Simulation summary

We ran r²SCAN on Zn substituting for B (site 3 of 5) in GaB5P3As3 in P3m1 (1 in 15) and found that its mean density of states in a window of roughly ±0.4 eV centred on EF is 0.058 states/eV per atom. We ran r²SCAN on Si_Ga (site 2 of 3) in Pt₄AlGa₇ in P4̄3m, #215 (1 out of 28) (remark: doubtful) and found that its mean density of states in a window of roughly ±0.4 eV centred on EF is 0.315 states/eV per atom. We ran PBE on Vac_Fe⁰ in CoFe in R3̄m, #166 (32 atoms/cell) and found that its mean density of states in a window of roughly ±0.4 eV centred on EF is 1.148 states/eV per atom, its spin polarisation in the vicinity of the Fermi level is -50.67 % and its highest spin magnetic moment among all atomic sites is 2.605 μB. When N substituting for B in Ni2B in I4/mcm (1 in 8) is calculated with WC, the mean density of states in a window of roughly ±0.4 eV centred on EF is 0.678 states/eV per atom. When Vac_Ta⁰ in TaNbW₂ in P2/m, #10 (32 atoms/cell) is calculated with PBEsol, the mean density of states in a window of roughly ±0.4 eV centred on EF is 0.704 states/eV per atom. We ran PBEsol on Cd substituting for Ag in LaAg2 in Imma (1 in 16) and found that its mean density of states in a window of roughly ±0.4 eV centred on EF is 0.785 states/eV per atom. When Cr_Ta in TaWS₄ in P6̄m2, #187 (1 out of 4) is calculated with optB88-vdW, the mean density of states in a window of roughly ±0.4 eV centred on EF is 0.338 states/eV per atom. When Hf_Nb in TaNbC in P3m1, #156 (1 out of 9) is calculated with PBEsol, the mean density of states in a window of roughly ±0.4 eV centred on EF is 0.445 states/eV per atom. When a neutral C-on-Hg antisite in Ti2HgC2 in P4mm (40-atom cell) is calculated with r²SCAN, the mean density of states in a window of roughly ±0.4 eV centred on EF is 0.325 states/eV per atom. When TaIrCo₂ in P4/mmm, #123 is calculated with PBEsol, the mean density of states in a window of roughly ±0.4 eV centred on EF is 0.857 states/eV per atom. We ran PBEsol on LaCrAsS in P4/nmm and found that its mean density of states in a window of roughly ±0.4 eV centred on EF is 0.296 states/eV per atom and its highest spin magnetic moment among all atomic sites is 2.821 μB. We ran LDA on BaSrTi₂Te₆ in P6̄m2, #187 and found that its mean density of states in a window of roughly ±0.4 eV centred on EF is 0.527 states/eV per atom. We ran MS2 on TiPdGe in P6̄2m, #189 and found that its mean density of states in a window of roughly ±0.4 eV centred on EF is 0.596 states/eV per atom. We ran PBEsol on Sb_Sn (next to 1 Si and 3 Sn) in Sn₂GeSi in R3m, #160 (1 out of 14) and found that its mean density of states in a window of roughly ±0.4 eV centred on EF is 0.212 states/eV per atom. When B_Ge (site 9 of 15) in SnGe₁₅ in Cm, #8 (1 out of 30) is calculated with RPBE, the mean density of states in a window of roughly ±0.4 eV centred on EF is 0.098 states/eV per atom. When hP12-WB₂ is calculated with RPBE, the mean density of states in a window of roughly ±0.4 eV centred on EF is 0.274 states/eV per atom.